{"compound": "thermal ALD of NiAl on Al/Ni-terminated NiAl(110) from Ni(iPr-dad)2, then Al(C2H5)3", "system": "doses: 10 Pa for 2 s then 100 Pa for 10 s, with 5 s purges, iPr-dad: 1,4-diisopropyl-1,4-diazabutadiene", "method": "a mean-field microkinetic model on RPBE//rev-vdW-DF2 (worse than guessing on published processes)", "remark": "this model missed its lab check; the model has no sink for the precursor's carbon, so any that stays limits growth; no growth of NiAl; that may be false, as this functional puts deposition too far uphill", "net number of Al atoms deposited per unit area per cycle at 100 °C [atoms/nm²]": 0.00, "net number of Ni atoms deposited per unit area per cycle at 100 °C [atoms/nm²]": 0.00, "net number of Al atoms deposited per unit area per cycle at 200 °C [atoms/nm²]": 0.00, "net number of Ni atoms deposited per unit area per cycle at 200 °C [atoms/nm²]": 0.00, "net number of Al atoms deposited per unit area per cycle at 300 °C [atoms/nm²]": 0.00, "net number of Ni atoms deposited per unit area per cycle at 300 °C [atoms/nm²]": 0.00}
{"compound": "gas-phase dissociative ionization e⁻ + TiMeCl2 → TiMeCl + Cl⁺ + 2 e⁻", "method": "ωB97M-V//ωB97X-D3(BJ)", "remark": "not checked against measurements", "reaction threshold energy from thermochemistry at 0 K [eV]": 17.71}